DFT results

According to r²SCAN, AgLa$_{2}$C (Cmcm) has a mean atoms-in-molecules (AIM) basin volume for La of 23.8 Å^3, a mean atoms-in-molecules (AIM) basin volume for Ag of 30.2 Å^3 and a mean atoms-in-molecules (AIM) basin volume for C of 18.6 Å^3.
At the r2SCAN+U level, PuSb$_{4}$O$_{12}$ (Im$\bar{3}$) shows a mean atoms-in-molecules (AIM) basin volume for Pu of 14.3 Å^3, a mean atoms-in-molecules (AIM) basin volume for Sb of 9.0 Å^3 and a mean atoms-in-molecules (AIM) basin volume for O of 14.1 Å^3.
At the r²SCAN level, ordered Mg$_{1.5}$Zn$_{3.5}$Ga (R$\bar{3}$m) shows a mean atoms-in-molecules (AIM) basin volume for Mg of 7.1 Å^3, a mean atoms-in-molecules (AIM) basin volume for Zn of 19.3 Å^3 and a mean atoms-in-molecules (AIM) basin volume for Ga of 20.8 Å^3.
At the r²SCAN level, Sc4Ag2ZnIn (R-3m) shows a mean atoms-in-molecules (AIM) basin volume for Sc of 12.5 Å^3, a mean atoms-in-molecules (AIM) basin volume for Ag of 27.9 Å^3, a mean atoms-in-molecules (AIM) basin volume for Zn of 26.0 Å^3 and a mean atoms-in-molecules (AIM) basin volume for In of 30.5 Å^3.
According to r2SCAN+rVV10, C$_{6}$H$_{18}$Cl$_{2}$N$_{2}$O$_{2}$ (P$\bar{1}$) has a mean atoms-in-molecules (AIM) basin volume for C of 7.6 Å^3, a mean atoms-in-molecules (AIM) basin volume for H of 4.8 Å^3, a mean atoms-in-molecules (AIM) basin volume for O of 16.2 Å^3, a mean atoms-in-molecules (AIM) basin volume for N of 10.5 Å^3 and a mean atoms-in-molecules (AIM) basin volume for Cl of 35.1 Å^3.
According to r²SCAN, Pt$_{4}$Ru$_{2}$W (C2/m) has a mean atoms-in-molecules (AIM) basin volume for W of 12.6 Å^3, a mean atoms-in-molecules (AIM) basin volume for Ru of 13.6 Å^3 and a mean atoms-in-molecules (AIM) basin volume for Pt of 15.9 Å^3.
According to r²SCAN, NiTbB$_{4}$ (I4/mmm) has a mean atoms-in-molecules (AIM) basin volume for Tb of 14.4 Å^3, a mean atoms-in-molecules (AIM) basin volume for Ni of 11.3 Å^3 and a mean atoms-in-molecules (AIM) basin volume for B of 8.6 Å^3.
At the r2SCAN+rVV10 level, Y$_{3}$SbSe$_{2}$ (Immm) shows a mean atoms-in-molecules (AIM) basin volume for Y of 16.4 Å^3, a mean atoms-in-molecules (AIM) basin volume for Sb of 39.6 Å^3 and a mean atoms-in-molecules (AIM) basin volume for Se of 32.5 Å^3.
At the r²SCAN level, Y2Ni4Ga3 (Cmce) shows a mean atoms-in-molecules (AIM) basin volume for Y of 14.8 Å^3, a mean atoms-in-molecules (AIM) basin volume for Ni of 15.6 Å^3 and a mean atoms-in-molecules (AIM) basin volume for Ga of 15.8 Å^3.
According to r²SCAN, Ca$_{2}$H$_{3}$Br (P$\bar{3}$m1) has a mean atoms-in-molecules (AIM) basin volume for Ca of 13.2 Å^3, a mean atoms-in-molecules (AIM) basin volume for H of 10.1 Å^3 and a mean atoms-in-molecules (AIM) basin volume for Br of 33.4 Å^3.
According to r2SCAN+rVV10, Cs3Pr2HoSe6 (C2/m) has a mean atoms-in-molecules (AIM) basin volume for Cs of 37.8 Å^3, a mean atoms-in-molecules (AIM) basin volume for Pr of 21.0 Å^3, a mean atoms-in-molecules (AIM) basin volume for Ho of 16.5 Å^3 and a mean atoms-in-molecules (AIM) basin volume for Se of 38.7 Å^3.
According to r²SCAN, YbRu2O6 (P-31m) has a mean atoms-in-molecules (AIM) basin volume for Yb of 12.8 Å^3, a mean atoms-in-molecules (AIM) basin volume for Ru of 10.1 Å^3 and a mean atoms-in-molecules (AIM) basin volume for O of 12.6 Å^3.
At the r²SCAN level, Ba3Sr2InAl5 (P-6m2) shows a mean atoms-in-molecules (AIM) basin volume for Ba of 32.6 Å^3, a mean atoms-in-molecules (AIM) basin volume for Sr of 21.8 Å^3, a mean atoms-in-molecules (AIM) basin volume for In of 58.6 Å^3 and a mean atoms-in-molecules (AIM) basin volume for Al of 29.3 Å^3.
According to r²SCAN, orthorhombic PrCuSn2 (Cmcm) has a mean atoms-in-molecules (AIM) basin volume for Pr of 23.4 Å^3, a mean atoms-in-molecules (AIM) basin volume for Cu of 16.7 Å^3 and a mean atoms-in-molecules (AIM) basin volume for Sn of 27.7 Å^3.
According to r²SCAN, Zr$_{6}$BAs$_{2}$ (P$\bar{6}$2m) has a mean atoms-in-molecules (AIM) basin volume for Zr of 17.1 Å^3, a mean atoms-in-molecules (AIM) basin volume for B of 16.7 Å^3 and a mean atoms-in-molecules (AIM) basin volume for As of 24.7 Å^3.
At the r2SCAN+rVV10 level, CuLa$_{2}$Te$_{4}$ (P2$_{1}$/m) shows a mean atoms-in-molecules (AIM) basin volume for La of 23.1 Å^3, a mean atoms-in-molecules (AIM) basin volume for Cu of 15.1 Å^3 and a mean atoms-in-molecules (AIM) basin volume for Te of 37.4 Å^3.
According to r2SCAN+rVV10, C$_{14}$H$_{12}$N$_{4}$O$_{4}$ (P$\bar{1}$) has a mean atoms-in-molecules (AIM) basin volume for C of 8.7 Å^3, a mean atoms-in-molecules (AIM) basin volume for H of 5.5 Å^3, a mean atoms-in-molecules (AIM) basin volume for O of 15.4 Å^3 and a mean atoms-in-molecules (AIM) basin volume for N of 16.6 Å^3.
According to r²SCAN, CuNi$_{2}$Ti$_{2}$ (P4/mbm) has a mean atoms-in-molecules (AIM) basin volume for Ti of 9.8 Å^3, a mean atoms-in-molecules (AIM) basin volume for Ni of 15.5 Å^3 and a mean atoms-in-molecules (AIM) basin volume for Cu of 15.6 Å^3.
At the r2SCAN+U level, Li2CrVO4 (P2/m) shows a mean atoms-in-molecules (AIM) basin volume for Li of 2.9 Å^3, a mean atoms-in-molecules (AIM) basin volume for Cr of 7.5 Å^3, a mean atoms-in-molecules (AIM) basin volume for V of 7.6 Å^3 and a mean atoms-in-molecules (AIM) basin volume for O of 12.4 Å^3.
At the r2SCAN+rVV10 level, Tl3Mg2SnCl9 (P-3m1) shows a mean atoms-in-molecules (AIM) basin volume for Tl of 33.3 Å^3, a mean atoms-in-molecules (AIM) basin volume for Mg of 5.4 Å^3, a mean atoms-in-molecules (AIM) basin volume for Sn of 20.5 Å^3 and a mean atoms-in-molecules (AIM) basin volume for Cl of 30.3 Å^3.
At the r2SCAN+rVV10 level, Pa$_{3}$Rb$_{2}$CsS$_{8}$ (Cm) shows a mean atoms-in-molecules (AIM) basin volume for Cs of 40.6 Å^3, a mean atoms-in-molecules (AIM) basin volume for Rb of 29.8 Å^3, a mean atoms-in-molecules (AIM) basin volume for Pa of 20.1 Å^3 and a mean atoms-in-molecules (AIM) basin volume for S of 35.7 Å^3.
At the r²SCAN level, GaRh$_{5}$Zr$_{2}$ (Pbam) shows a mean atoms-in-molecules (AIM) basin volume for Zr of 11.9 Å^3, a mean atoms-in-molecules (AIM) basin volume for Rh of 17.2 Å^3 and a mean atoms-in-molecules (AIM) basin volume for Ga of 12.5 Å^3.
At the r²SCAN level, CuMgCa (Cmcm) shows a mean atoms-in-molecules (AIM) basin volume for Ca of 16.3 Å^3, a mean atoms-in-molecules (AIM) basin volume for Mg of 12.8 Å^3 and a mean atoms-in-molecules (AIM) basin volume for Cu of 39.3 Å^3.
According to r²SCAN, Cu$_{2}$Pd$_{5}$Y$_{3}$ (P4/mbm) has a mean atoms-in-molecules (AIM) basin volume for Y of 15.1 Å^3, a mean atoms-in-molecules (AIM) basin volume for Pd of 21.7 Å^3 and a mean atoms-in-molecules (AIM) basin volume for Cu of 13.2 Å^3.
According to r²SCAN, Ti$_{4}$CuS$_{8}$ (F$\bar{4}$3m) has a mean atoms-in-molecules (AIM) basin volume for Cu of 13.2 Å^3, a mean atoms-in-molecules (AIM) basin volume for Ti of 8.9 Å^3 and a mean atoms-in-molecules (AIM) basin volume for S of 24.4 Å^3.
According to r2SCAN+U, Fe$_{2}$K$_{4}$Fr$_{2}$O$_{5}$ (C2/m) has a mean atoms-in-molecules (AIM) basin volume for Fr of 38.7 Å^3, a mean atoms-in-molecules (AIM) basin volume for K of 19.7 Å^3, a mean atoms-in-molecules (AIM) basin volume for Fe of 16.1 Å^3 and a mean atoms-in-molecules (AIM) basin volume for O of 18.6 Å^3.
According to r²SCAN, AlCuBa (Pnma) has a mean atoms-in-molecules (AIM) basin volume for Ba of 26.7 Å^3, a mean atoms-in-molecules (AIM) basin volume for Cu of 24.5 Å^3 and a mean atoms-in-molecules (AIM) basin volume for Al of 21.7 Å^3.
At the r²SCAN level, Zn$_{4}$TaZr (F$\bar{4}$3m) shows a mean atoms-in-molecules (AIM) basin volume for Zr of 15.1 Å^3, a mean atoms-in-molecules (AIM) basin volume for Ta of 19.4 Å^3 and a mean atoms-in-molecules (AIM) basin volume for Zn of 14.7 Å^3.
At the r²SCAN level, Hf (hafnium) (Fmm2) shows a mean atoms-in-molecules (AIM) basin volume for Hf of 22.4 Å^3.
According to r2SCAN+rVV10, N$_{2}$H$_{8}$MoS$_{4}$ (Pnma) has a mean atoms-in-molecules (AIM) basin volume for N of 15.2 Å^3, a mean atoms-in-molecules (AIM) basin volume for H of 2.9 Å^3, a mean atoms-in-molecules (AIM) basin volume for Mo of 14.5 Å^3 and a mean atoms-in-molecules (AIM) basin volume for S of 32.9 Å^3.
According to r2SCAN+rVV10, Y3InTe6 (Cmc21) has a mean atoms-in-molecules (AIM) basin volume for Y of 16.9 Å^3, a mean atoms-in-molecules (AIM) basin volume for In of 24.2 Å^3 and a mean atoms-in-molecules (AIM) basin volume for Te of 42.4 Å^3.
At the r2SCAN+U+rVV10 level, TcNiBr$_{6}$ (P$\bar{3}$1m) shows a mean atoms-in-molecules (AIM) basin volume for Ni of 10.8 Å^3, a mean atoms-in-molecules (AIM) basin volume for Tc of 13.6 Å^3 and a mean atoms-in-molecules (AIM) basin volume for Br of 33.1 Å^3.